At the SevenNet-l3i5+D3(BJ) (machine-learned potential) level, orthorhombic ordered Sn₀.₅Ge₀.₂₅Si₀.₂₅O₂ in Imm2, orthorhombic shows a volume per atom of 10.6 Å^3/atom.
At the SevenNet-l3i5 (machine-learned potential) level, rhombohedral InGaZnO₄ in R3m, rhombohedral (-1.2% isotropic strain within the (0001) plane) shows a volume per atom of 12.0 Å^3/atom.
At the PBE+D3(BJ) level, PbSnAs2 in R3m shows a volume per atom of 33.8 Å^3/atom.
At the DFT (PBEsol) level, monoclinic Ba₂SrTi₃O₉ in Pm, monoclinic shows a volume per atom of 12.5 Å^3/atom.